{"formula": "RuSi", "sg": "Pm-3m", "case": "freestanding [100]-oriented nanowire, 0.47 nm in diameter,, 4 atoms per unit cell, composition Ru2Si2", "xc": "r2SCAN meta-GGA", "average change in bond distances from the unrelaxed bulk cut to the optimized geometry [%]": -5.0, "max. NW cross-sectional width (nucleus to nucleus) [Å]": 2.7}
{"formula": "CoAl", "sg": "Pm-3m", "case": "free-standing 0.64 nm diameter [111] nanowire, 14 atoms per repeat, as Al7Co7", "xc": "DFT (PBEsol)", "average change in bond distances from the unrelaxed bulk cut to the optimized geometry [%]": -1.7, "max. NW cross-sectional width (nucleus to nucleus) [Å]": 4.6}
{"formula": "RhSi", "sg": "P213", "case": "freestanding [111]-oriented nanowire, 0.75 nm in diameter,, 28 atoms per unit cell, composition Rh14Si14", "xc": "r2SCAN meta-GGA", "remark": "partly reconstructed from the ideal cut", "average change in bond distances from the unrelaxed bulk cut to the optimized geometry [%]": -2.2, "max. NW cross-sectional width (nucleus to nucleus) [Å]": 7.1}
{"formula": "NiSi2", "sg": "Fm-3m", "case": "freestanding [110]-oriented nanowire, 0.81 nm in diameter,, 15 atoms per unit cell, composition Ni5Si10", "xc": "r2SCAN meta-GGA", "remark": "magnetic here, unlike the bulk, perhaps spuriously", "average change in bond distances from the unrelaxed bulk cut to the optimized geometry [%]": -1.9, "max. NW cross-sectional width (nucleus to nucleus) [Å]": 6.7}
{"formula": "NiSi", "sg": "Pnma", "case": "free-standing 0.42 nm diameter [100] nanowire, 6 atoms per repeat, as Ni3Si3", "xc": "r2SCAN meta-GGA", "remark": "partly reconstructed from the ideal cut", "average change in bond distances from the unrelaxed bulk cut to the optimized geometry [%]": -1.6, "max. NW cross-sectional width (nucleus to nucleus) [Å]": 3.3}
{"formula": "RuAl", "sg": "Pm-3m", "case": "freestanding [100]-oriented nanowire, 0.82 nm in diameter,, 12 atoms per unit cell, composition Al6Ru6", "xc": "r2SCAN meta-GGA", "remark": "magnetic here, unlike the bulk, perhaps spuriously", "average change in bond distances from the unrelaxed bulk cut to the optimized geometry [%]": -1.3, "max. NW cross-sectional width (nucleus to nucleus) [Å]": 7.2}
{"formula": "Ag", "sg": "Fm-3m", "case": "free-standing 0.48 nm diameter [110] nanowire, 3 atoms per repeat", "xc": "r2SCAN meta-GGA", "average change in bond distances from the unrelaxed bulk cut to the optimized geometry [%]": -2.6, "max. NW cross-sectional width (nucleus to nucleus) [Å]": 2.9}
{"formula": "PtSi", "sg": "Pnma", "case": "freestanding [100]-oriented nanowire, 0.45 nm in diameter,, 6 atoms per unit cell, composition Pt3Si3", "xc": "r2SCAN meta-GGA", "remark": "partly reconstructed from the ideal cut", "average change in bond distances from the unrelaxed bulk cut to the optimized geometry [%]": -2.1, "max. NW cross-sectional width (nucleus to nucleus) [Å]": 4.5}
{"formula": "TiAl", "sg": "P4/mmm", "case": "free-standing 0.47 nm diameter [110] nanowire, indices of the four-atom cell, 3 atoms per repeat, as Al2Ti", "xc": "r2SCAN meta-GGA", "remark": "the relaxation wasn't fully converged; magnetic here, unlike the bulk, perhaps spuriously", "average change in bond distances from the unrelaxed bulk cut to the optimized geometry [%]": -2.7, "max. NW cross-sectional width (nucleus to nucleus) [Å]": 2.8}
{"formula": "W", "sg": "Im-3m", "case": "freestanding [111]-oriented nanowire, 0.86 nm in diameter,, 10 atoms per period", "xc": "r2SCAN meta-GGA", "average change in bond distances from the unrelaxed bulk cut to the optimized geometry [%]": -2.7, "max. NW cross-sectional width (nucleus to nucleus) [Å]": 7.4}
{"formula": "TiN", "sg": "Fm-3m", "case": "free-standing 1.21 nm diameter [110] nanowire, 36 atoms per repeat, as Ti18N18", "xc": "r2SCAN meta-GGA", "remark": "magnetic here, unlike the bulk, perhaps spuriously", "average change in bond distances from the unrelaxed bulk cut to the optimized geometry [%]": -1.4, "max. NW cross-sectional width (nucleus to nucleus) [Å]": 11.0}
{"formula": "Cu", "sg": "Fm-3m", "case": "free-standing 1.57 nm diameter [110] nanowire, 43 atoms per repeat", "xc": "r2SCAN meta-GGA", "average change in bond distances from the unrelaxed bulk cut to the optimized geometry [%]": -0.6, "max. NW cross-sectional width (nucleus to nucleus) [Å]": 14.9}
{"formula": "CoSi2", "sg": "Fm-3m", "case": "freestanding [100]-oriented nanowire, 0.6 nm in diameter,, 12 atoms per unit cell, composition Co4Si8", "xc": "r2SCAN meta-GGA", "remark": "partly reconstructed from the ideal cut; magnetic here, unlike the bulk, perhaps spuriously", "average change in bond distances from the unrelaxed bulk cut to the optimized geometry [%]": -0.4, "max. NW cross-sectional width (nucleus to nucleus) [Å]": 5.0}
{"formula": "Au", "sg": "Fm-3m", "case": "freestanding [100]-oriented nanowire, 0.87 nm in diameter,, 14 atoms per period", "xc": "r2SCAN meta-GGA", "remark": "partly reconstructed from the ideal cut", "average change in bond distances from the unrelaxed bulk cut to the optimized geometry [%]": 2.3, "max. NW cross-sectional width (nucleus to nucleus) [Å]": 7.4}
{"formula": "TaN", "sg": "P-6m2", "case": "freestanding [2-1-10]-oriented nanowire, 1.14 nm in diameter,, 28 atoms per unit cell, composition Ta14N14", "xc": "r2SCAN meta-GGA", "remark": "magnetic here, unlike the bulk, perhaps spuriously", "average change in bond distances from the unrelaxed bulk cut to the optimized geometry [%]": -2.1, "max. NW cross-sectional width (nucleus to nucleus) [Å]": 10.7}
{"formula": "MoP", "sg": "P-6m2", "case": "freestanding [0001]-oriented nanowire, 0.59 nm in diameter,, 6 atoms per unit cell, composition Mo3P3", "xc": "r2SCAN meta-GGA", "average change in bond distances from the unrelaxed bulk cut to the optimized geometry [%]": 3.3, "max. NW cross-sectional width (nucleus to nucleus) [Å]": 4.0}